Calculated properties

r2SCAN+rVV10 gives trigonal CdRbAsCl6 (P312, trigonal) a shortest As–Cl distance of 2.51 Å, a shortest Cd–Cl distance of 2.62 Å and a shortest Rb–Cl distance of 3.23 Å.
r2SCAN predicts that Ba3Ca7Ga4 (C2/m) has a shortest Ca–Ga distance of 3.13 Å and a shortest Ba–Ga distance of 3.62 Å.